{"compound": "CsZnInCl6", "space_group": "P312", "method": "HSEsol", "computed bandgap energy [eV]": 5.06}
{"compound": "bismuthinite (Bi₂S₃)", "method": "M06-2X", "computed bandgap energy [eV]": 4.47, "measured": "band gap = 1.3 eV (298 K)"}
{"compound": "S₂Se₃TeZr₃", "space_group": "#8", "system": "2D sheet, 2L", "method": "rVV10", "computed bandgap energy [eV]": 0.00}
{"compound": "ordered Sb₂S₀.₅Te₂.₅", "space_group": "#8", "method": "HSE06+D3", "computed bandgap energy [eV]": 0.39}
{"compound": "Ti-Ru-Ni-Al compound Ti₂Ru₃Ni₂Al₃", "space_group": "#99", "method": "HSE", "computed bandgap energy [eV]": 0.00}
{"compound": "indium bismuth oxide (In₂BiO₅)", "space_group": "#15", "system": "(100) facet, d_slab = 10.3 Å", "method": "HSE", "remark": "doubtful: the cells may differ in a second way, such as a distortion that only some of them made, so their differences needn't come from the stated change", "computed bandgap energy [eV]": 0.00}
{"compound": "SrZnOTe", "space_group": "Cmc21", "system": "(100) surface, 10.6 Å film", "method": "HISS", "computed bandgap energy [eV]": 3.31}
{"compound": "Al₄GaN₂P₃", "space_group": "#119", "system": "(100) facet, d_slab = 3.6 Å", "method": "HSE", "computed bandgap energy [eV]": 2.09}
{"compound": "Ba-In-Bi compound Ba₃In₂Bi₄", "space_group": "#12", "system": "(010) facet, d_slab = 7.4 Å", "method": "r²SCAN", "computed bandgap energy [eV]": 0.38}
{"compound": "AlPSe₂Te₂", "space_group": "#1", "method": "GGA-PBEsol", "computed bandgap energy [eV]": 0.39}
{"compound": "Cs3AuGe4", "space_group": "Pmmn", "method": "HISS", "computed bandgap energy [eV]": 1.44}
{"compound": "U-Pt compound UPt", "space_group": "#166", "system": "(112̄0) facet, d_slab = 5.7 Å", "method": "HSE", "computed bandgap energy [eV]": 0.00, "measured": "bulk UPt (phase not stated): band gap = 0 eV (a metal, no gap)"}